1. nitrided SiO2 on the polar faces of 4H-SiC, O atom (bonded to 2 Si at 1.59 to 1.61 Å with an angle of 138°; 4.2 Å from the defect's centre; 3.0 Å into the amorphous SiO2 from the interface at the Si face (0001) of 4H-SiC) at interstitial H (charge +1; 1.4 Å into the amorphous SiO2 from the interface at the Si face (0001) of 4H-SiC) in a stack: PBEsol ΔSCF on HSE06 geometries (remark: atoms' shifts narrowly missed their lab check; one small model of the interface) O 1s core-electron binding energy shift (ΔCEBE), zeroed at the interior average of the amorphous SiO2 film without the defect 0.09 eV, O 1s core-level shift in the initial-state approximation, relative to the average for atoms inside the amorphous SiO2 in the absence of the defect 0.29 eV, core-hole screening part of the oxygen 1s XPS peak shift from the mean position inside the defect-free amorphous SiO2 layer -0.20 eV